DFT results

Crystal, Space group, Case, Functional, Remark, "Equilibrium activation energy Q for diffusion via Sc vacancies in the Sc-rich limit, measured from its lowest-energy site [eV]", "Q (V_Sc mechanism, equilibrium, Al-rich, from the most stable site) [eV]"
AlSc, Pm-3m, "Ru solute, chemical potentials bounded by the elemental phases or spontaneous vacancy formation, competing compounds not considered", PBEsol on r2SCAN geometries, the same calculation in r2SCAN missed its lab check; may not be converged with the cell's size; this route is in doubt, 4.69, 1.89